- a-SiO₂ (4.1 OH/nm²), C atom (in C12H14Hf; bonded to 3 H and C; one of 2 alike) of the adsorbed product of the step O-H* + O-Hf(MeCp)2(OMe)* → (O)2Hf(MeCp)2* + MeOH (earlier: Hf(MeCp)2Me(OMe) binds at O-H and loses Me as CH4), adsorbate coverage of 0.69 per nm²: r2SCAN+rVV10 (remark: one small patch, and a learned potential made the glass; the surface is metastable, as it has a lower form; the product may have lower forms) bond length C-H 1.09 Å, bond length C-C 1.49 Å, height above the adsorbate-free surface's top heavy atom 2.1 Å